Task: estimate the DFT-r2SCAN result for Sr4CdInSi2 in Pmm2, no. 25.
Answer: volume 32.0 Å³/atom

Task: estimate the DFT-HSE06 result for the (100) facet of CaZn2GaSi in I-4m2, no. 119 (8.0 Å thick layer) (remark: doubtful).
Answer: density of states within about 0.2 eV of the Fermi level 0.240 states/eV per atom

Task: estimate the DFT-HSE06 result for a two-dimensional crystal of MgMn2Cl6 in C2/m, no. 12 (N = 2 layers) (remark: not the ground state).
Answer: calculated band gap 4.75 eV

Task: estimate the DFT-PBEsol result for the (010) facet of Pd5CuGa6 in Cmmm, no. 65 (19.5 Å thick layer).
Answer: work function 4.76 eV

Task: estimate the r²SCAN+SOC result for the (110) facet of Ta4NbW in P4/mmm, no. 123 (9.2 Å thick layer).
Answer: surface energy 2.62 J/m2

Q: What does r²SCAN+D3(BJ)-ATM give for the (110) facet of Sc4ZrZn in P4/mmm, no. 123 (9.1 Å thick layer)?
A: The surface energy is 1.43 J/m2.

Q: What does r²SCAN+D3(BJ) give for the neutral Se vacancy (site 2 of 4) in InBi4Se7 in P-3m1, no. 164 (supercell of 36 atoms)?
A: The density of states within about 0.4 eV of the Fermi level is 0.178 states/eV per atom.

Q: What does DFT-PBEsol give for W substituting for Mo (site 2 of 4) in Mo2Ru3Co2 in P3m1, no. 156 (doped with 25% tungsten) (remark: doubtful)?
A: The net spin moment of the cell is 4.137 μB.

Task: estimate the PET-MAD-S 1.6 (machine-learned potential) result for ZrTiSn in P-62m, no. 189.
Answer: energy of formation -0.49 eV/atom

Task: estimate the DFT-PBEsol result for the (100) surface of Zn5S3Se2 in Imm2 (7.7 Å film).
Answer: surface energy 0.47 J/m2

Task: estimate the DFT-HSE06 result for neutral antisite Cu on the Ag sublattice (site 4 of 4) in Ag8Cu in P-3m1, no. 164 (supercell of 36 atoms).
Answer: density of states within about 0.4 eV of the Fermi level 0.224 states/eV per atom

Q: What does GAM give for the (001) facet of WPt12 in Im-3, no. 204 (11.1 Å thick layer)?
A: The calculated band gap is 0.00 eV.

Task: estimate the DFT-HSE06 result for the (110) facet of Pd4P in I41/a, no. 88 (7.2 Å thick layer).
Answer: work function 4.77 eV

Q: What does DFT-PBEsol give for the (101) surface of PtAl4Ge in P4/mmm (6.9 Å film)?
A: The work function is 3.93 eV.

Task: estimate the DFT-r2SCAN result for the (11-20) facet of Li2Nb2Se3S in P3m1, no. 156 (8.6 Å thick layer).
Answer: electron affinity 4.31 eV

Q: What does DFT-PBEsol give for the (10-10) surface of CoAlF6 in R-3 (4.3 Å film) (remark: doubtful: the cells may differ in a second way, such as a distortion that only some of them made, so their differences needn't come from the stated change)?
A: The surface energy is 0.37 J/m2.

Q: What does DFT-HSE06 give for the (010) surface of TaWMo2 in Imm2 (6.7 Å film)?
A: The calculated band gap is 0.00 eV.

Q: What does DFT-PBEsol give for the (101) surface of Ru2ZnAl3 in P4/mmm (5.8 Å film)?
A: The density of states within about 0.2 eV of the Fermi level is 0.594 states/eV per atom.

Q: What does DFT-r2SCAN give for the (010) surface of AgInTiS3 in Cmcm (7.6 Å film)?
A: The mean distance to the nearest neighbour is 2.437 Å, the distance between the film's outermost nuclei is 5.235 Å and the shortest distance between two atoms is 2.324 Å.

Task: estimate the DFT-HSE06 result for the (110) facet of Ir3Co4Pt in P4mm, no. 99 (5.6 Å thick layer) (remark: doubtful: it includes the strain energy of another functional's geometry).
Answer: surface energy 2.31 J/m2

Q: What does DFT-r2SCAN give for P substituting for O (next to 1 Ge and 1 Hf) in Sr3HfGe2O9 in P-3m1, no. 164 (1/27 substitution)?
A: The net spin moment of the cell is 1 μB and the largest spin moment on one atom is 0.380 μB.

Q: What does DFT-PBEsol give for a neutral Al-on-Ti antisite in Ti2TaNi2Al5 in P4/mbm (40-atom cell)?
A: The density of states within about 0.4 eV of the Fermi level is 0.621 states/eV per atom.

Task: estimate the r²SCAN+D3(BJ)-ATM+SOC result for Nb2Si3C5 in P3m1, no. 156.
Answer: energy of formation -0.04 eV/atom

Task: estimate the DFT-PBEsol result for La2YScO6 in P-6m2, no. 187.
Answer: highest zone-centre vibration of the computed cell 640.6 cm⁻¹, energy of mixing from LaScO3 and LaYO3 in the P-6m2 structure 15.98 meV/atom, hole mass (harmonic mean over directions) 1.534 m_e, shear modulus (Hill average) 37.02 GPa, Young's modulus (Hill average) 99.91 GPa and elastic constant C11 145.1 GPa

Task: estimate the MS-B86bl result for neutral antisite Ag on the Pd sublattice in Pd2AgZn in P4/mmm, no. 123 (32-atom supercell, elemental reference states) (remark: doubtful: it includes the strain energy of another functional's geometry).
Answer: defect formation energy 0.46 eV

Q: What does DFT-r2SCAN give for PdAgO2 in P2/m, no. 10?
A: The bulk modulus is 135 GPa.

Q: What does DFT-HSE06 give for a two-dimensional crystal of TaMoS2Te2 in Pm, no. 6 (N = 2 layers)?
A: The density of states within about 0.2 eV of the Fermi level is 0.384 states/eV per atom.

Q: What does HSEsol give for the (100) surface of Y2Ge3N4O3 in P-421m (11.7 Å film)?
A: The ionization energy is 6.13 eV.

Task: estimate the DFT-r2SCAN result for the (100) facet of YCuSb2 in P4/nmm, no. 129 (8.5 Å thick layer).
Answer: mean distance to the nearest neighbour 2.756 Å, distance between the film's outermost nuclei 6.830 Å and shortest distance between two atoms 2.526 Å

Q: What does r²SCAN+SOC give for the (11-20) facet of LaZnSi in P-6m2, no. 187 (4.2 Å thick layer)?
A: The density of states within about 0.2 eV of the Fermi level is 1.073 states/eV per atom.

Q: What does DFT-PBEsol give for the (010) surface of La5Sn2Ge in Pbam (6.3 Å film)?
A: The calculated band gap is 0.00 eV.

Q: What does DFT-PBEsol give for the (10-11) facet of Ga2Al3 in R-3m, no. 166 (5.0 Å thick layer)?
A: The surface energy is 0.78 J/m2.